At the r2SCAN meta-GGA level, Ho2Mn12P7 in P-6 shows a Ho 5d contribution to N(EF) in states per eV per Ho atom of 0.47, a Mn 3d contribution to N(EF) in states per eV per Mn atom of 0.70 and a P 3p contribution to N(EF) in states per eV per P atom of 0.10.
At the r2SCAN+rVV10 level, C2H10K4N2OPbSe4 in P-1, no. 2 shows a K 3p orbital occupancy per atom of 6.0, an occupied K 3p band center relative to the valence band maximum of -13.00 eV, a Pb 6s orbital occupancy per atom of 1.4, an occupied Pb 6s band center relative to the valence band maximum of -8.04 eV, a Pb 6p orbital occupancy per atom of 2.0 and an occupied Pb 6p band center relative to the valence band maximum of -3.63 eV.
At the r2SCAN+rVV10 level, FrCuPuTe3 in Cmcm shows a hole effective mass along the c axis of 0.99 mₑ and an effective mass of holes in the b direction of 21 mₑ.
According to r2SCAN+rVV10, C22H22CoN4O6 in P-1, no. 2 has a bulk/shear modulus ratio of 2.58, a longitudinal acoustic velocity of 3.96 km s⁻¹, a vt of 2.00 km s⁻¹, a Debye-averaged speed of sound of 2.24 km s⁻¹, a Debye characteristic temperature of 312 K and a glass limit of κ_lat of 0.97 W/m-K.
At the r2SCAN+U level, Ba2NdMoO6 (barium neodymium molybdenum oxide) in C2/m, no. 12 shows an O 2p orbital occupancy per atom of 5.0 and an occupied O 2p band center relative to the valence band maximum of -3.28 eV.
At the r2SCAN meta-GGA level, intermetallic ScCoPtIn in F-43m, no. 216 shows a minimum Pt–In interatomic distance of 2.78 angstrom and a minimum Sc–Co interatomic distance of 2.78 angstrom.
At the r2SCAN+rVV10 level, Cu2MnSnTeSe3 in Cm shows a bulk/shear modulus ratio of 2.92, a longitudinal acoustic velocity of 3.95 km s⁻¹, a vt of 1.91 km s⁻¹, a Debye-averaged speed of sound of 2.15 km s⁻¹, a Debye characteristic temperature of 220 K and a glass limit of κ_lat of 0.51 W/m-K.
At the r2SCAN meta-GGA level, intermetallic Hf3ZrPt2 in P4mm, no. 99 shows a DOS at the Fermi level (SOC included) of 0.47 per eV per atom and a cohesive energy including spin-orbit coupling of 6.44 eV/atom.
At the r2SCAN meta-GGA level, neodymium hydroxysulfate in P21/c, no. 14 shows a 11 component of the elastic stiffness tensor in Voigt notation of 151 GPa, a 12 component of the elastic stiffness tensor in Voigt notation of 45.2 GPa, a 13 component of the elastic stiffness tensor in Voigt notation of 80.8 GPa, a 22 component of the elastic stiffness tensor in Voigt notation of 163 GPa, a 23 component of the elastic stiffness tensor in Voigt notation of 65.5 GPa and a 33 component of the elastic stiffness tensor in Voigt notation of 108 GPa.
According to r2SCAN meta-GGA, YRhSi3 (yttrium rhodium silicide) in I4mm, no. 107 has a volume per atom of 16.9 Å3/atom.
At the r2SCAN meta-GGA level, intermetallic Ba3Ca2Mg7 in R-3m, no. 166 shows an optical absorption per unit volume of a small spherical particle in water between 400 and 700 nm of 32 μm²/μm³ and an optical absorption per unit volume of a small spherical particle in water between 700 and 1350 nm of 6.2 μm²/μm³.
According to r2SCAN meta-GGA, SrCaCuAs2 in Cmc21 has an optical absorption per unit volume of a small spherical particle in water between 400 and 700 nm of 7.5 μm²/μm³ and an optical absorption per unit volume of a small spherical particle in water between 700 and 1350 nm of 15 μm²/μm³.